Q: What does r2SCAN+rVV10 give for Pnma IrSi(011) on Fm-3m Al(100)?
A: The work per unit area to separate the interface into two free surfaces is 2.68 J/m^2, the smallest cross-interface atomic separation is 2.38 Å and the contact potential difference Φ(film) − Φ(substrate) is 0.512 eV.

Q: What does r2SCAN+rVV10 give for HfB2(10-11) (P6/mmm) deposited on AlTi4N3(0001) (P6_3/mmc)?
A: The work per unit area to separate the interface into two free surfaces is 4.38 J/m^2, the smallest cross-interface atomic separation is 2.18 Å and the contact potential difference Φ(film) − Φ(substrate) is -0.527 eV.

Task: estimate the HSE06+SOC result for the junction between In0.25Al0.75As0.125Sb0.875 and In0.6875Ga0.3125As0.5625Sb0.4375 (substrate: GaSb(001)).
Answer: barrier height for electrons going from the first layer to the second layer -1.14 eV, barrier height for holes going from the first layer to the second layer -0.0620 eV, calculated bandgap of the first layer 1.37 eV and calculated bandgap of the second layer 0.178 eV

Task: estimate the r2SCAN+rVV10 result for Au(111) (Fm-3m) deposited on Ba3MgNb2O9(0001) (P-3m1) (remark: this method failed a lab check: work of separation).
Answer: work per unit area to separate the interface into two free surfaces 0.854 J/m^2

Q: What does r2SCAN+rVV10 with HSE06 band edges give for Pm-3m Ni3Ge(110) on Cmc21 Ge2ON2(110) (remark: this method failed a lab check: a barrier's change between two metals on one substrate)?
A: The Schottky barrier to the conduction band is 2.06 eV and the Schottky barrier to the valence band is 2.40 eV.

Task: estimate the r2SCAN+rVV10 with HSE06 band edges result for P3121 GeO2(10-10) on R-3c Al6Ge5(10-11).
Answer: barrier height for holes going from the film to the substrate -4.42 eV and barrier height for electrons going from the substrate to the film 0.200 eV

Task: estimate the r2SCAN+rVV10 result for SrZn2P2(0001) (P-3m1) deposited on CdS(10-10) (P6_3mc).
Answer: work per unit area to separate the interface into two free surfaces 0.959 J/m^2, smallest cross-interface atomic separation 2.34 Å and dipole potential step across the interface -0.820 eV

Task: estimate the r2SCAN+rVV10 result for P63/mmc InGaO3(11-20) on P4/nmm AgLaOS(001).
Answer: work per unit area to separate the interface into two free surfaces 1.27 J/m^2, smallest cross-interface atomic separation 2.27 Å and dipole potential step across the interface 0.282 eV

Task: estimate the r2SCAN result for Tb on CdZnTe2(001).
Answer: interface energy E_int -2.04 J/m^2

Task: estimate the r2SCAN+rVV10 with HSE06 band edges result for Sc2Se3(001) (Fddd) with a GaN(110) (F-43m) overlayer.
Answer: barrier height for holes going from the film to the substrate -0.861 eV and barrier height for electrons going from the substrate to the film 0.893 eV

Q: What does r2SCAN+rVV10 give for NdPt2(111) (Fd-3m) deposited on AlN(11-20) (P6_3mc) (remark: this method failed a lab check: work of separation)?
A: The work per unit area to separate the interface into two free surfaces is 2.12 J/m^2.

Task: estimate the r2SCAN+rVV10 result for P42/nmc HfO2(100) on Fm-3m GeTe(110).
Answer: work per unit area to separate the interface into two free surfaces 0.810 J/m^2, smallest cross-interface atomic separation 1.87 Å and dipole potential step across the interface -1.35 eV

Q: What does r2SCAN+rVV10 give for CaTe(100) (Fm-3m) deposited on Ge(100) (Fd-3m)?
A: The work per unit area to separate the interface into two free surfaces is 0.682 J/m^2, the smallest cross-interface atomic separation is 2.85 Å and the dipole potential step across the interface is -1.08 eV.

Q: What does HSE06+SOC give for the junction between InxGa1−xAs (x = 0.5) and In0.0625Al0.1875Ga0.75As (substrate: In0.25Al0.75As(001))?
A: The barrier height for electrons going from the first layer to the second layer is 0.359 eV, the barrier height for holes going from the first layer to the second layer is 0.127 eV, the calculated bandgap of the first layer is 0.727 eV and the calculated bandgap of the second layer is 1.21 eV.

Task: estimate the r2SCAN+rVV10 result for Pnma PrScO3(100) on Fd-3m Si(110).
Answer: work per unit area to separate the interface into two free surfaces 1.94 J/m^2, smallest cross-interface atomic separation 1.73 Å and dipole potential step across the interface -1.77 eV

Q: What does r2SCAN+rVV10 give for Cu(111) (Fm-3m) deposited on Ho2O2Se(0001) (P-3m1) (remark: this method failed a lab check: work of separation)?
A: The work per unit area to separate the interface into two free surfaces is 1.06 J/m^2.

Q: What does HSE06 with r2SCAN's spin-orbit shift give for the PtTeS/In2Se3-tet vdW heterojunction (remark: unreliable, as it has next to no gap)?
A: The calculated bandgap of the bottom layer is 1.50 eV and the calculated bandgap of the top layer is 1.23 eV.

Task: estimate the r2SCAN+rVV10 with HSE06 band edges result for Ru(0001) (P6_3/mmc) on an AlAs(111)A (F-43m) substrate (remark: this method failed a lab check: a barrier's change between two metals on one substrate).
Answer: Schottky barrier to the conduction band 0.618 eV and Schottky barrier to the valence band 1.36 eV

Task: estimate the r2SCAN+rVV10 result for Pnma SrNbO3(010) on I41/a SrWO4(001).
Answer: smallest cross-interface atomic separation 1.91 Å and dipole potential step across the interface 0.772 eV

Q: What does r2SCAN+rVV10 give for PrMg(100) (Pm-3m) deposited on Ni3Sn4(001) (C2/m)?
A: The work per unit area to separate the interface into two free surfaces is 2.36 J/m^2, the smallest cross-interface atomic separation is 2.63 Å and the contact potential difference Φ(film) − Φ(substrate) is -1.82 eV.

Task: estimate the HSE06 with r2SCAN's spin-orbit shift result for the CH/PtTeSe vdW heterojunction.
Answer: calculated bandgap of the bottom layer 1.13 eV and calculated bandgap of the top layer 4.32 eV

Task: estimate the r2SCAN+rVV10 with HSE06 band edges result for the CdCl2/ZrNBr vdW heterojunction.
Answer: barrier height for electrons going from the bottom layer to the top layer 0.866 eV

Q: What does r2SCAN+rVV10 give for F-43m YPtSb(100) on P4/nmm ThOTe(001)?
A: The work per unit area to separate the interface into two free surfaces is 0.832 J/m^2, the smallest cross-interface atomic separation is 2.68 Å and the dipole potential step across the interface is -0.330 eV.

Task: estimate the r2SCAN+rVV10 with HSE06 band edges result for C(111) (Fd-3m) with a PrNbO4(010) (C2/c) overlayer (remark: 4f levels left out).
Answer: barrier height for holes going from the film to the substrate -2.65 eV and barrier height for electrons going from the substrate to the film -2.72 eV